Computed values

Crystal; Space group; Theory; Remark; Energy relative to the I-4m2 order [meV/atom]
orthorhombic As1 Ga3 P2; #21; GFN1-xTB (tight binding); -; -3.612
orthorhombic MgZn2O3 (magnesium zinc oxide); #21; rigid-ion Morse (force field); -; -0.180
orthorhombic Ge1 Sc2 Te4; #69; DFT-PBEsol; -; 26.89
Y2ScInN4; I4/mmm; DFT-PBE; -; -0.469
orthorhombic FeNiB2 (iron nickel boride); #74; DFT (LDA); doubtful: it includes the strain energy of another functional's geometry; -11.50
In2AlSb3; C222; PET-OMat-S (machine-learned potential); -; -1.719
orthorhombic In3 P2 Sb1; #20; DFT-PBEsol; -; -10.34
orthorhombic TiMoN (titanium molybdenum nitride); #74; SevenNet-l3i5 (machine-learned potential); -; -12.61